CdSnSiGeO7 [P1] by MACE-MPA-0 (machine-learned potential) => bulk modulus B 134 GPa